Computed values

TASK predicts that N on O's site with added H near the interface of amorphous SiO2 on β-Ga2O3(-201) (3.1 Å into the β-Ga2O3 from interface 1) (remark: one site in one model; a metastable level in HSE06; the passivant doesn't stay bonded at the defect; the same calculation in HSE06 missed its lab check) has an ε(+2/+1) − E_VBM(β-Ga2O3) of 0.09 eV and an ε(+1/0) − E_VBM(β-Ga2O3) of 0.19 eV.
TASK gives an oxygen vacancy (V_O) in the vicinity of the β-Ga2O3(-201)/amorphous Al2O3 interface (5.0 Å into the amorphous Al2O3 from interface 1, at a site bonded to 3 Al) (remark: one site in one model; a metastable level in HSE06; the same calculation in HSE06 missed its lab check) an ε(+1/0) − E_VBM(β-Ga2O3) of 3.71 eV.